DFT results

Ba6SrZr(BO3)6 [R-3, No. 148], barium-site potassium by r2SCAN with HSE06 band edges (remark: further charges may be stable) -> zero-phonon transition energy for electron capture by the q = 0 defect 4.44 eV, relaxation energy for electron capture in charge state 0 1.23 eV, mean energy of the phonons coupled to electron capture by a center of charge 0 81 meV, lower limit on the Huang–Rhys factor for electron capture by a center of charge 0 15.2, classical energy barrier to non-radiative electron capture by the defect in charge state 0 2.09 eV, PL peak position for radiative electron capture by the 0 charge state 3.21 eV
Sr2Si2Se5 [P21/c, No. 14], selenium-site phosphorus, Wyckoff site 4e at 0.09, 0.08, 0.94, growth conditions giving the lowest defect formation energy by r2SCAN+rVV10 with HSE06 band edges -> formation energy for EF in the middle of the band gap 0.53 eV
monoclinic HfO2 [P21/c, No. 14], hafnium-site zirconium paired with hafnium-site lutetium by HSE06 -> total spin moment for q = +1 2 μ_B, total spin moment for q = 0 1 μ_B, total spin moment for q = -1 0 μ_B
AgCd2InSe4 [I-42m, No. 121] by r2SCAN+rVV10 -> volume 28.0 A^3/atom
Zr5Sb3P [P63/mcm], (10-10) surface, ending in Sb over Zr by r2SCAN -> work function φ 4.23 eV
zircon-type ScAsO4 [I41/amd, No. 141], (100)-oriented surface, O termination above ScAsO2, from the bulk band edges by HSE06 -> ionization potential (IP) 9.26 eV
Si, tellurium at a substitutional site paired with gold at a substitutional site by r2SCAN -> E_bind ((Au_Si-Te_Si)⁺ from Au_Si⁻ + Te_Si²⁺, positive if bound) 1.53 eV, E_bind ((Au_Si-Te_Si)⁰ from Au_Si⁻ + Te_Si⁺, positive if bound) 1.64 eV, E_bind ((Au_Si-Te_Si)⁻ from Au_Si⁻ + Te_Si⁰, positive if bound) 1.61 eV
hexagonal La2O3, migration of the boron interstitial, singly negative, unpaired electrons: 2 by r2SCAN (remark: If the spin changes on the way, to 0 unpaired electrons, the barrier in r2SCAN could be as low as 1.32 eV; If the spin changes on the way, to 0 unpaired electrons, the barrier in HSE06 could be as low as 1.39 eV) -> migration barrier in the (0 0 1) plane 1.61 eV
Ag2HgSnSe3S [Cm, No. 8], selenium vacancy, on the 2a site, fractional coordinates 0.65, 0, 0.22 by r2SCAN+rVV10 with HSE06 band edges (remark: further charges may be stable) -> trap level Et − Ev (2+/0) 0.20 eV, trap depth Ec − Et (2+/0) 0.40 eV
BaPdTeO6 [P312, No. 149], oxygen-site fluorine by r2SCAN with HSE06 band edges -> emission linewidth at room temperature for hole capture by the 0 charge state 0.56 eV
ZnTe, interstitial hydrogen atom by HSE06 -> trap level Et − Ev (+/−) 1.15 eV, trap depth Ec − Et (+/−) 1.17 eV
CaSnF6 [R-3, No. 148], hole trapped by its own lattice distortion by r2SCAN -> energy gain of the trapped state over the delocalized state 1.93 eV, energy level above the valence band maximum 4.43 eV, structural distortion energy ΔE_dist 2.50 eV, migration barrier 0.37 eV